DFT results

When Sr on the La site in LaY3Se4 (space group Pm-3m, cubic) (1 in every 4 substituted) is calculated with LDA, the substitution energy is 0.02 eV.

We ran r²SCAN on the (100) TaW2Mo2 surface (space group C2/m, monoclinic) (19.4-Å-thick slab) and found that its work function is 4.35 eV.

We ran PBEsol on Cu substituting for Zn in CdZnAsI (space group R3m) (1 in 7) and found that its lattice constant a is 4.385 Å, its lattice constant c is 21.48 Å, its mean distance from the doped site to its nearest neighbour is 2.306 Å and its change in volume per atom is -1.372 %.

We ran PBEsol on a neutral Ge self-interstitial in SnSi4Ge5 (space group Cm, monoclinic) (30-atom supercell, referenced to the pure elements) (remark: doubtful: it includes the strain energy of another functional's geometry) and found that its defect formation energy is 3.11 eV.

When Zn on the Al site (site 1 of 3) in aluminum(III) oxide (space group R-3, rhombohedral) (1 in every 16 substituted) is calculated with LDA, the substitution energy is 6.51 eV.

We ran B3LYP on As on the Se site in Zn2SSe (space group P3m1, trigonal) (biaxial ε∥ = +3% on (0001), 11.1% As) and found that its net spin moment of the cell is 1 μB and its largest spin moment on one atom is 0.213 μB.

When the (100) D022 vanadium trialuminide surface (space group I4/mmm, tetragonal) (9.4-Å-thick slab) is calculated with PBE, the work function is 4.40 eV.

We ran vdW-DF-cx on Sb on the Ge site in SnSiGe2 (space group P-4m2, tetragonal) (25% Sb substitution) and found that its calculated gap between filled and empty levels is 0.000 eV.

When HfTiGe2O8 (space group P-1, triclinic) is calculated with MACE-MPA-0+D3(BJ) (machine-learned potential), the volume is 10.5 Å³ per atom.

When the (110) L21 Ru2FeSi surface (8.3-Å-thick slab) is calculated with PBEsol, the work function is 4.69 eV.

When the (11-20) GaAlPSb surface (space group R3m, rhombohedral) (8.2-Å-thick slab) is calculated with PBE0@PBE, the calculated band gap is 2.07 eV.

We ran LDA on the (110) surface of SnSi2 (space group I41/amd) (7.0 Å film) and found that its calculated band gap is 0.00 eV.